compound	symmetry	system	functional	remark	substitution energy [eV]
stannite Cu2ZnGeS4	-	vanadium incorporated on the Ge sublattice, substituted fraction x = 1/4	HSE06	doubtful: it includes the strain energy of another functional's geometry	-1.38
Pb$_{3}$S$_{2}$Se	No. 15	substitutional antimony impurity at the selenium site (Sb$_{Se}$), site fraction 1/6	GGA-PBEsol	doubtful	1.67
calcium scandium gold selenide CaScAuSe$_{3}$	No. 11	substitutional potassium impurity at the calcium site (K$_{Ca}$), site fraction 1/4	r²SCAN+SOC	-	1.70
cadmium mercury zinc selenide Cd$_{4}$HgZn$_{3}$Se$_{8}$	No. 156	substitutional sulfur impurity at the selenium site (S$_{Se}$) (site 4 of 8), site fraction 1/24	LDA	doubtful: it includes the strain energy of another functional's geometry	-0.38
gallium aluminum nitride GaAl$_{2}$N$_{3}$	No. 129	substitutional oxygen impurity at the nitrogen site (O$_{N}$) (next to 5 Al and 1 Ga), site fraction 1/24	r²SCAN+D3(BJ)	-	-0.89
ZrS3	P21/m	I substituting for S (site 2 of 3), 1 in 24	PET-OMat-S+D3(BJ) (machine-learned potential)	-	0.49
1T-NbS$_{2}$	-	substitutional tantalum impurity at the niobium site (Ta$_{Nb}$), site fraction 1/9	r²SCAN	doubtful: it includes the strain energy of another functional's geometry	-0.12
CdIn2S2Se2	C2	Al substituting for In (site 1 of 2), 1 in 10	PET-OMat-S (machine-learned potential)	-	-1.02
BiInSb$_{6}$Te$_{12}$	No. 1	substitutional tin impurity at the antimony site (Sn$_{Sb}$) (site 4 of 6), site fraction 1/12	LDA	doubtful: it includes the strain energy of another functional's geometry	-0.18
Si$_{7}$C$_{4}$Ge$_{3}$	No. 1	substitutional nitrogen impurity at the carbon site (N$_{C}$) (site 1 of 4), site fraction 1/8	MACE-MPA-0 (machine-learned potential)	-	-1.07
Au-Cu-Sn compound AuCu$_{7}$Sn$_{8}$	No. 10	substitutional indium impurity at the tin site (In$_{Sn}$) (site 3 of 3), site fraction 1/16	HSE06	-	-0.09
Sr2Au4AgZn3	C222	Co substituting for Zn (5-fold site), 1 in 9	r²SCAN	doubtful	1.33